Simulation summary

| Compound | System | Theory | Remark | Co-N distance in the transition state (breaking bond) [Å] | Magnitude of the transition state's imaginary frequency (rigid slab) [cm-1] | Net Bader charge on the adsorbate in the transition state [e] | Zero-point correction to the forward barrier [eV] |
|---|---|---|---|---|---|---|---|
| reaction Co(iPr-dad)2* → Co(iPr-dad)* + iPr-dad* on Si-terminated CoSi2(111) precovered with 6.1 H per nm² | 1.49 nm² cell, iPr-dad: 1,4-diisopropyl-1,4-diazabutadiene | rev-vdW-DF2 | a structure isn't fully relaxed | 2.49 | 67 | 0.10 | -0.02 |